Calculated properties

crystal; symmetry; functional; lowest optical phonon at the zone centre (negative if imaginary) [cm⁻¹]; mean electronic relative permittivity; long-wavelength refractive index (mean over directions)
Al2 Lu1 O6 Y1; Imm2; r2SCAN meta-GGA; 79.40; 3.915; 1.979